First-principles data

r²SCAN+D3(BJ) gives C3H6N10Te3 in P1 (at 2 GPa) a density of 3.607 g/cm^3, a mean distance to the closest neighbouring atom of 1.354 angstrom and an average Te-site bond length (first coordination sphere) of 2.185 angstrom. r2SCAN gives TaCu₃ in Fm-3m a density of 11.86 g/cm^3, a mean distance to the closest neighbouring atom of 2.566 angstrom, a unit-cell edge length a of 5.927 angstrom and a mean distance d_avg of the 12 nearest atoms from the Cu site of 2.699 angstrom. HSE06 predicts that ordered Cd₀.₆₂₅Mg₀.₃₇₅S₀.₈₇₅Te₀.₁₂₅ in Cm has a density of 4.018 g/cm^3, a mean distance to the closest neighbouring atom of 2.506 angstrom, a unit-cell edge length a of 14.46 angstrom, a b lattice parameter of 8.346 angstrom, a lattice parameter c of 6.759 angstrom and a β angle of the conventional unit cell of 90.24 degrees. Experimentally, PdSe (P42/m) has a density of 7.8 g/cm³. r²SCAN+rVV10 predicts that palladium monoselenide in Fm-3m has a density of 8.604 g/cm^3, a mean distance to the closest neighbouring atom of 2.615 angstrom, a unit-cell edge length a of 5.231 angstrom and a minimum nearest-neighbour distance for Pd of 2.615 angstrom. r2SCAN gives Hf₃NiP in Cmcm a density of 11.22 g/cm^3, a mean distance to the closest neighbouring atom of 2.536 angstrom, a unit-cell edge length a of 3.499 angstrom, a b lattice parameter of 11.34 angstrom, a lattice parameter c of 9.324 angstrom and a mean distance d_avg of the 6 nearest atoms from the P site of 2.524 angstrom. PBEsol predicts that SmLa₂O₄Cl in P4/mmm has a density of 6.042 g/cm^3, a mean distance to the closest neighbouring atom of 2.438 angstrom, a unit-cell edge length a of 3.986 angstrom, a lattice parameter c of 9.128 angstrom and a mean distance d_avg of the 4 nearest atoms from the La site of 2.259 angstrom. r2SCAN gives CaPtSe₃ in P6₃/mmc a density of 6.218 g/cm^3, a mean distance to the closest neighbouring atom of 2.676 angstrom, a unit-cell edge length a of 6.645 angstrom, a lattice parameter c of 6.593 angstrom and a mean distance d_avg of the 2 nearest atoms from the Se site of 2.514 angstrom. r2SCAN gives In₃Bi₆SbAs₂ in C2/m a density of 8.714 g/cm^3, a mean distance to the closest neighbouring atom of 3.038 angstrom, a unit-cell edge length a of 7.429 angstrom, a b lattice parameter of 12.96 angstrom, a lattice parameter c of 7.817 angstrom and a β angle of the conventional unit cell of 108.7 degrees. In the lab, unstrained KTaO3 (perovskite, Pm-3m) shows a density of 6.97 g/cm³. HSE06 predicts that KTaO3 in Pm-3m (-2% biaxial strain in the (110) plane) has a density of 7.211 g/cm^3, a mean distance to the closest neighbouring atom of 2.129 angstrom, a min. Ta–1NN distance of 1.954 angstrom, a longest Ta–neighbour distance in the first coordination sphere of 1.988 angstrom and a strain perpendicular to the (110) plane of 1.337 %. r2SCAN gives KHg₂Cl₅ in Immm a density of 4.995 g/cm^3, a b lattice parameter of 7.045 angstrom and an average Cl-site bond length (first coordination sphere) of 2.801 angstrom. PBEsol gives ScSbSe3 in Cc a density of 5.090 g/cm^3, a mean distance to the closest neighbouring atom of 2.716 angstrom, a unit-cell edge length a of 12.68 angstrom, a b lattice parameter of 6.655 angstrom, a lattice parameter c of 6.924 angstrom and a β angle of the conventional unit cell of 115.6 degrees. r²SCAN+D3(BJ) predicts that TiNb2WSe8 in Pmm2 has a density of 6.656 g/cm^3, a mean distance to the closest neighbouring atom of 2.559 angstrom, a unit-cell edge length a of 3.422 angstrom, a b lattice parameter of 12.88 angstrom, a lattice parameter c of 5.939 angstrom and a mean distance d_avg of the 6 nearest atoms from the Ti site of 2.565 angstrom. As measured, YTaO4 (phase not stated) has a density of 7.5 g/cm³ (Nb-activated phosphor). r2SCAN gives YTaO4 in P-4m2 a density of 8.086 g/cm^3, a mean distance to the closest neighbouring atom of 2.099 angstrom, a unit-cell edge length a of 3.568 angstrom, a lattice parameter c of 5.384 angstrom and a mean distance d_avg of the 4 nearest atoms from the Y site of 2.177 angstrom. r2SCAN gives Nb₃Au₄ in I4/mmm a density of 14.38 g/cm^3, a mean distance to the closest neighbouring atom of 2.846 angstrom, a unit-cell edge length a of 3.451 angstrom, a lattice parameter c of 20.69 angstrom and an average Au-site bond length (first coordination sphere) of 2.966 angstrom. r2SCAN gives Hf₄VRuN₄ in Cm a density of 12.29 g/cm^3, a mean distance to the closest neighbouring atom of 2.097 angstrom, a unit-cell edge length a of 9.890 angstrom, a b lattice parameter of 4.498 angstrom, a lattice parameter c of 6.190 angstrom and a β angle of the conventional unit cell of 115.2 degrees. HSE06 predicts that Cs₂CdSnTeSe₃ in Cmm2 has a density of 4.923 g/cm^3, a mean distance to the closest neighbouring atom of 2.865 angstrom, a unit-cell edge length a of 12.34 angstrom, a b lattice parameter of 12.89 angstrom and a lattice parameter c of 7.309 angstrom. r2SCAN gives La₃Fe₂N₆ in I4/mmm a density of 6.823 g/cm^3, a mean distance to the closest neighbouring atom of 2.071 angstrom, a unit-cell edge length a of 3.868 angstrom, a lattice parameter c of 19.92 angstrom and a mean distance d_avg of the 5 nearest atoms from the Fe site of 1.931 angstrom. r2SCAN gives Ta3RhFe2Al3 in P-62m a density of 10.62 g/cm^3, a mean distance to the closest neighbouring atom of 2.550 angstrom, a unit-cell edge length a of 7.035 angstrom, a lattice parameter c of 3.058 angstrom and a mean distance d_avg of the 11 nearest atoms from the Ta site of 2.777 angstrom. r2SCAN predicts that In8P2As4BiSb in I-42m has a density of 5.630 g/cm^3, a mean distance to the closest neighbouring atom of 2.656 angstrom, a unit-cell edge length a of 6.192 angstrom, a lattice parameter c of 24.79 angstrom and a mean distance d_avg of the 4 nearest atoms from the In site of 2.684 angstrom. r2SCAN predicts that Sc₂RuAu in Fm-3m has a density of 9.068 g/cm^3, a mean distance to the closest neighbouring atom of 2.847 angstrom, a unit-cell edge length a of 6.574 angstrom and a mean distance d_avg of the 8 nearest atoms from the Au site of 2.847 angstrom. r²SCAN+D3(BJ) predicts that SnCl₃F₃Si in C2/m has a density of 2.739 g/cm^3, a mean distance to the closest neighbouring atom of 1.987 angstrom, a unit-cell edge length a of 12.71 angstrom, a b lattice parameter of 9.872 angstrom, a lattice parameter c of 6.126 angstrom and a β angle of the conventional unit cell of 102.0 degrees. PBEsol gives FeAu in R-3m (↑↓↑↓ spin stacking of (10-11) planes) a density of 14.45 g/cm^3 and a mean distance to the closest neighbouring atom of 2.688 angstrom. r2SCAN gives ordered CaCuAs₀.₅Sb₀.₅ in Ama2 a density of 5.154 g/cm^3, a mean distance to the closest neighbouring atom of 2.661 angstrom, a unit-cell edge length a of 8.128 angstrom, a b lattice parameter of 14.88 angstrom and a lattice parameter c of 8.606 angstrom. r2SCAN predicts that TaRuNiSi₃ in R3m has a density of 7.807 g/cm^3, a mean distance to the closest neighbouring atom of 2.417 angstrom, a unit-cell edge length a of 3.934 angstrom, a lattice parameter c of 20.23 angstrom and a mean distance d_avg of the 10 nearest atoms from the Ta site of 2.678 angstrom. r2SCAN predicts that WSiO₄ in Pmmm (ordering with Pmm2 symmetry, 50% of pairs unlike) has a density of 7.896 g/cm^3, a mean distance to the closest neighbouring atom of 1.825 angstrom, a unit-cell edge length a of 5.744 angstrom, a b lattice parameter of 6.273 angstrom and a lattice parameter c of 6.441 angstrom. PBEsol predicts that MnAuIn in I4mm has a density of 11.74 g/cm^3, a mean distance to the closest neighbouring atom of 2.761 angstrom, a unit-cell edge length a of 3.084 angstrom, a lattice parameter c of 10.90 angstrom and a mean distance d_avg of the 10 nearest atoms from the In site of 2.939 angstrom. r²SCAN+rVV10 gives ZrHfSnS₆ in P3m1 a density of 4.721 g/cm^3, a mean distance to the closest neighbouring atom of 2.558 angstrom, a unit-cell edge length a of 3.654 angstrom, a lattice parameter c of 17.67 angstrom and a mean distance d_avg of the 3 nearest atoms from the S site of 2.558 angstrom. r2SCAN predicts that ZnSn2O5 in C2/c has a density of 5.721 g/cm^3, a mean distance to the closest neighbouring atom of 1.960 angstrom, a unit-cell edge length a of 7.795 angstrom, a b lattice parameter of 8.605 angstrom, a lattice parameter c of 7.687 angstrom and a β angle of the conventional unit cell of 120.5 degrees. r²SCAN+D3(BJ) predicts that LaMgGeI in R-3m has a density of 4.806 g/cm^3, a mean distance to the closest neighbouring atom of 2.959 angstrom, a unit-cell edge length a of 4.472 angstrom, a lattice parameter c of 43.42 angstrom and a mean distance d_avg of the 4 nearest atoms from the Mg site of 2.750 angstrom. PBEsol predicts that La₄MgIn₃ in R-3m has a density of 6.469 g/cm^3, a mean distance to the closest neighbouring atom of 3.339 angstrom, a unit-cell edge length a of 5.515 angstrom, a lattice parameter c of 27.03 angstrom and an average La-site bond length (first coordination sphere) of 3.513 angstrom. r2SCAN gives Ba₂ZnAsBi in Cmc2₁ a density of 5.942 g/cm^3, a mean distance to the closest neighbouring atom of 2.879 angstrom, a unit-cell edge length a of 4.506 angstrom, a b lattice parameter of 18.34 angstrom, a lattice parameter c of 8.441 angstrom and a mean distance d_avg of the 2 nearest atoms from the Zn site of 2.546 angstrom. PBEsol gives CuNiS₂ in P6₃/mmc a density of 4.861 g/cm^3, a mean distance to the closest neighbouring atom of 2.157 angstrom, a unit-cell edge length a of 3.336 angstrom, a lattice parameter c of 13.21 angstrom and a mean distance d_avg of the 6 nearest atoms from the Ni site of 2.259 angstrom.